When a pair made of substitutional aluminum and substitutional sulfur in Ge (germanium) (at the measured lattice, charge 0, spin 1/2, about C3v symmetry, nucleus: Ge with 3 Ge at 2.45 to 2.46 Å and 1 S at 2.51 Å, with the most spin, mean of 3 alike) is calculated with PBEsol on HSE06 geometries (remark: the cell is far too small for this state; sensitive to the k-mesh; the isotropic part lacks core polarization), the ⁷³Ge Fermi contact hyperfine interaction is -35.3 MHz and the b(⁷³Ge) (hyperfine tensor with A∥ = a + 2b) is -3.84 MHz.